DFT results

With PBE0-D3(BJ)//ωB97X-D3(BJ), we obtain for the gas-phase dissociative electron attachment e⁻ + YCl3(NCMe) → YCl2(NCMe)⁻ (rearranged) + Cl (NCMe: acetonitrile) (remark: not checked against measurements) a thermochemical threshold at 0 K of 1.89 eV.
With ωB97M-V//ωB97X-D3(BJ), we obtain for the gas-phase electron-impact dissociative ionization ZrCl2(NH2)2 + e⁻ → Cl⁺ + ZrCl(NH2)2 + 2e⁻ (remark: not checked against measurements) a thermochemical threshold at 0 K of 18.08 eV.